GFN1-xTB (tight binding) run on B6P5N in Cm, monoclinic, shear strain of +3% between the [100] and [010] directions finished: directionally averaged hole effective mass (harmonic mean) = 0.310 m_e, strain energy = 4.851 meV atom⁻¹, tangential stress = 4.802 GPa
PBE run on ordered LiTa0.5Nb0.5O3 in C2, monoclinic (remark: doubtful) finished: directionally averaged hole effective mass (harmonic mean) = 1.516 m_e